Ir₂TaGa (I4/mmm, #139) by r2SCAN (remark: metallic, and in good metals electrons carry most of the heat) => B/G 2.83, longitudinal sound velocity 4.82 km/s, S-wave velocity V_S 2.36 km/s, average sound velocity 2.65 km/s, Debye temperature θ_D 321 K, minimum lattice thermal conductivity 0.87 W/m·K
Ca₂Pt (Fm3̄m, #225) by r2SCAN (remark: metallic, and in good metals electrons carry most of the heat) => B/G 2.41, longitudinal sound velocity 3.66 km/s, S-wave velocity V_S 1.89 km/s, average sound velocity 2.12 km/s, Debye temperature θ_D 208 K, minimum lattice thermal conductivity 0.45 W/m·K